Calculated properties

Within r2SCAN + T-matrix and Boltzmann transport, a Te dopant on an As site (Te_As) in zinc-blende gallium monoarsenide (BTE-RTA, T = 300 K, q = +1, n_def = 1e20 cm⁻³, carrier-phonon scattering not included) (remark: this method missed its lab check on dopants that give free carriers; the defect's scattering is probably a little low) is found to have a phonon frequency at 50% thermal conductivity accumulation of 1.6 THz and a phonon mean free path ℓ at which the normalised accumulated κ is 50% of 170 nm.
Within rev-vdW-DF2, Mo(CH2CHCH2)* → Mo* + CH2CHCH2* on the Mo(321) surface (remark: this method puts whole depositions too far uphill) is found to have a reaction energy at infinite separation of the adsorbed species of -0.01 eV.
Within r2SCAN+SOC + Boltzmann transport with a constant mean free path, MgGa (I41/a) (r2SCAN structure) (remark: the same calculation in r2SCAN missed its lab check) is found to have an ordinary Hall coefficient R_0 at 295 K in a weak field parallel to a (negative for electron-like carriers) of 1.28 ×10⁻¹⁰ m³/C, a low-field ordinary R_H (295 K, H ∥ c) of 2.80 ×10⁻¹⁰ m³/C and a direction-averaged initial slope dρ_H/dB of the ordinary Hall resistivity at 295 K (negative if electron-like) of 1.78 ×10⁻¹⁰ m³/C.
gaseous CHBr2 (name: dibromomethyl radical) was studied in B2GP-PLYP-D3(BJ)//ωB97X-D3(BJ), where its IP_ad equals 8.02 eV.
Within scalar-relativistic r2SCAN, a pair of neutral V and Te atoms in vacuum (lowest of the calculated electronic states) is found to have a HOMO eigenvalue at an interatomic distance of 2.2 Å of -4.39 eV.
The reaction N-H* + Hf(MeCp)2Me2 → N-Hf(MeCp)2Me* + CH4 (with that N pulled off the surface in the product's settled form, so that the unit has no bond to the surface; Hf(MeCp)2Me2 = dimethylbis(methylcyclopentadienyl)hafnium) on AlN(0001), with NH2 on three in four of the top Al atoms and NH3 on the rest (1.00 nm² cell) was studied in r2SCAN+rVV10 (remark: the polar slab has an unscreened field; the saddle covers only part of the step), where its atoms-in-molecules (AIM) charge of the reacting H atom at the transition state equals 0.29 e, its atoms-in-molecules (AIM) charge of the reacting Hf atom at the transition state equals 2.15 e and its atoms-in-molecules (AIM) charge of the reacting C atom at the transition state equals -0.40 e.
Within r2SCAN on HSE06 geometries, a native C interstitial (C_i) in diamond (carbon) (charge -1, spin 1/2, about C2v symmetry, nucleus: C with 4 C at 1.40 to 1.58 Å, 2.2 Å from the atom with the most spin, mean of 2 alike) is found to have a spin-up minus spin-down electron count in the atom's Voronoi cell of 0.041 electrons.
the surface reaction cyclo[CH2CH2CH2CHCH2CH2CHCH](ads) → cod(ads) + H(ads) on Cu(111) (cod: 1,5-cyclooctadiene) was studied in r2SCAN+rVV10//rev-vdW-DF2 (remark: not checked against measurements), where its reaction energy at infinite separation of the adsorbed species equals -0.11 eV.
Within LAK on r2SCAN geometries, the O atom (of those within 4 Å) whose 1s level changes most at an O vacancy holding one H (charge -1; with two electrons trapped on metals) in InGaZnO4 (amorphous, low density, 5.53 g/cm³) (remark: such values missed their lab check; a learned potential made the glass; some sites may ionize in a larger cell; some sites aren't minima in HSE06; some sites include a lasting rearrangement of the glass; most sites are probably less stable than at charge +1) is found to have a size of the quadrupole coupling C_Q of ¹⁷O (mean over the 3 sites where it's bonded to 1 In, 1 Ga and 2 Zn) of 2.51 MHz.
layered hexagonal Al0.75Sc0.25N doped with 16.7 cat% La, held flat (pinned to the wurtzite polymorph's (0001) surface mesh, biaxial in-plane strain of +3%, cation disorder from a single Al28Sc12La8N48 SQS) was studied in DFT-PBEsol (remark: not checked against measurements), where its a-axis lattice constant equals 3.468 Å and its cell parameter c equals 4.628 Å.
interstitial hydrogen in amorphous indium gallium oxide (In:Ga = 1:1) (structure 2, 180 atoms per cell) was studied in HISS + transition-state theory with r2SCAN prefactors (remark: a learned potential made the glass; the activation energy is too high, to judge by measurements), where its activation energy of the defect's diffusivity at charge +1, 100 to 400 °C equals 1.35 eV and its Arrhenius pre-exponential of the diffusivity as log10(D_0 in cm²/s), q = +1, T = 100–400 °C equals -1.3.
the chlorine-on-oxygen substitutional defect in amorphous indium-gallium-zinc oxide (In:Ga:Zn molar ratio of 4:2:3) (O site, first coordination shell in the undefected structure: 3 In at 2.05, 2.10, 2.11 Å) was studied in DD-PBE0 (remark: a learned potential made the glass; not checked against measurements; one site in one model), where its energy of the oxygen vacancy filling reaction with half a molecule of Cl2 (defect charge 0 unfilled and +1 filled, Fermi level at the conduction band minimum, negative if favoured) equals -1.01 eV and its energy of the oxygen vacancy filling reaction with half a molecule of Cl2 (defect charge +2 unfilled and +1 filled, Fermi level at the conduction band minimum, negative if favoured) equals -2.20 eV.
Within optB88-vdW//r2SCAN+rVV10, the reaction [S]* + Hf(OiPr)4 → OiPr* + [S]Hf(OiPr)3* (Hf(OiPr)4 = tetraisopropoxohafnium) at a full inhibitor layer of butanethiol (bound by BuSH → C4H9* + S* + ½ H2; 2.7 per nm²) on clean W(110) (1.48 nm² supercell) (remark: not checked against measurements; an unconfirmed saddle) is found to have a TS energy relative to separated reactants of -0.40 eV.
Within r2SCAN+rVV10, a free-standing (011) film of 8 cation layers cut from polar orthorhombic (Pca21) ZrO2 (polar axis c, with 3 H2O taken up on each face per 38 Å² cell) (remark: this method missed its lab check; includes the effect of the field from its faces' net charge; rough, as the bare film leaves this phase) is found to have a ΔE_ads per H2O vs. the bare slab (exothermic if negative) of -1.202 eV.
Within r2SCAN+rVV10//rev-vdW-DF2, the dissociation of SiH2N(C(CH3)(NCH3))(CH3)* into Me-amd* and SiH2* on Ni/Si-terminated NiSi(111) (Me-amd: N,N'-dimethylacetamidinate) (remark: not checked against measurements) is found to have a reaction energy at infinite separation of the adsorbed species of -0.12 eV.
the gas-phase dissociation InCl2(NMe2)⁻ → InCl2⁻ + NMe2 was studied in ωB97M-V//ωB97X-D3(BJ) (remark: not checked against measurements), where its reaction energy for dissociation at 0 K equals 0.87 eV.